1. KHTe(101) surface (Pbca, no. 61): r²SCAN+rVV10 specific surface energy 0.22 J m⁻²
2. Mn2PdO6 (Pnma): r²SCAN+U ΔH_f -1.39 eV per atom
3. MgPdO₃ (R-3, no. 148): G₀W₀@r²SCAN, with spin-orbit coupling where it matters, at 300 K m*_DOS (electrons, G0W0) 6.85 mₑ
4. NiGe₂O₅ (R3, no. 146): r²SCAN+U highest magnetic moment on any atom 1.70 μ_B, saturation magnetization 0.00 T, energy by which FM order is favored over the best competing order -10.9 meV per magnetic atom
5. Cu₃Cd₆In₃Sn₂S₁₄ (P1, no. 1): r²SCAN+rVV10 bulk elastic modulus 55 GPa
6. 2H-molybdenum(IV) selenide (P6₃/mmc, no. 194): HSE06 calculated band gap E_g 1.39 eV [experiment: band gap 1.1 eV (2H, indirect, bulk)]
7. Li2ScZrSb8O15N (C2): r²SCAN+rVV10 V/N 15.7 A^3/atom
8. NbMoCH (I-4m2, no. 119): r2SCAN V/N 10.1 A^3/atom